First-principles data

Fe7Sb10O18Cl8 (space group P-1, triclinic)
functional: HSE06
calculated direct band gap: 2.39 eV
calculated Eg (with SOC): 2.37 eV

Na3TbEr2Te6 (space group C2/m)
functional: HSE06
remark: 4f levels left out
calculated direct band gap: 2.48 eV
calculated Eg (with SOC): 1.48 eV
calculated SOC-corrected minimum direct gap: 2.34 eV

CoCa6N5 (space group P6_3/mcm, hexagonal)
functional: HSE06
calculated direct band gap: 1.86 eV

ThAuNaSe3 (space group Cmcm, orthorhombic)
functional: HSE06
calculated direct band gap: 2.11 eV
calculated Eg (with SOC): 2.04 eV
calculated SOC-corrected minimum direct gap: 2.04 eV

MoMg2O4 (space group P4_122, tetragonal)
functional: HSE06
calculated direct band gap: 1.88 eV

AuSbOS (space group P2_1, monoclinic)
functional: r2SCAN
calculated direct band gap: 2.24 eV
calculated Eg (with SOC): 2.08 eV

CaSr5S6 (space group C2/m, monoclinic)
functional: HSE06
calculated direct band gap: 3.91 eV
calculated Eg (with SOC): 3.40 eV

MoTaMg2O6 (space group P2_1/m, monoclinic)
functional: HSE06
calculated direct band gap: 2.55 eV